{"formula": "ZrCrIr6", "sg": "P4/mmm, No. 123", "case": "on the lattice of VCrIr6", "xc": "r²SCAN", "remark": "doubtful", "μ_orb of the most magnetic element [μB]": 0.011}
{"formula": "C8H26Al2N4", "sg": "P-1, No. 2", "case": "at 6 GPa", "xc": "r2SCAN+D3(BJ)", "orientationally averaged effective hole mass (harmonic average) [m_e]": 2.830}
{"formula": "GeBiS", "sg": "C2/m, No. 12", "xc": "rev-vdW-DF2", "DOS within ~0.2 eV of EF [states/eV per atom]": 0.182}
{"formula": "Co5Mn2", "sg": "C2/m, No. 12", "case": "on the lattice of Co5Pd2", "xc": "GGA-PBEsol", "remark": "doubtful", "maximum site-projected spin moment [μB]": 2.418}
{"formula": "InSbGeTe4", "case": "two-dimensional crystal", "xc": "MS2", "remark": "doubtful", "CBM depth below vacuum [eV]": 4.36}
{"formula": "Li2BeSiTe4", "sg": "P1", "xc": "GGA-PBEsol", "orientationally averaged effective hole mass (harmonic average) [m_e]": 0.602}
{"formula": "Nb2FeZn", "sg": "P4/mmm, No. 123", "xc": "MACE-MPA-0 (machine-learned potential)", "C44 [GPa]": 53.14, "VRH Poisson's ratio": 0.382, "isotropic aggregate VP [km s⁻¹]": 5.298, "polycrystalline transverse sound velocity [km s⁻¹]": 2.312, "θD from elastic constants [K]": 311.9}
{"formula": "BaRu2Ga5", "sg": "Immm, No. 71", "case": "on the lattice of BaCo2Ga5", "xc": "r²SCAN", "DOS within ~0.2 eV of EF [states/eV per atom]": 0.580}
{"formula": "Be4MgTe5", "sg": "I-4m2", "xc": "GFN1-xTB (tight binding)", "volume per atom [Å³ per atom]": 22.3}
{"formula": "Mn4N", "sg": "Pm-3m", "case": "-1.6% uniaxial strain along [111]", "xc": "HSE", "remark": "doubtful", "E(ε) − E(0) [meV atom⁻¹]": 2.069, "uniaxial normal stress (compression negative) [GPa]": -2.550}
{"formula": "WMoCo3Al3", "sg": "Pmm2, No. 25", "xc": "GGA-PBEsol", "remark": "doubtful: it relaxed to a cell whose proportions differ from the given one's by over 8%", "E_f [eV per atom]": -0.10}
{"formula": "HfPt2S2Se4", "sg": "Cm, No. 8", "xc": "TASK", "average electron effective mass [m_e]": 0.54}